1. cubic Si (space group Ia-3), -3% (001) biaxial strain: DFT-PBEsol calculated VBM–CBM gap 0.00 eV [expt.: unstrained Si (BC8, Ia-3): band gap 0.03 eV (direct)]
2. In2Al5As6Sb (space group R3m), -2.25% biaxial strain in the (0001) plane: DFT-PBEsol (remark: without LO-TO splitting) highest Γ-point phonon frequency 371 1/cm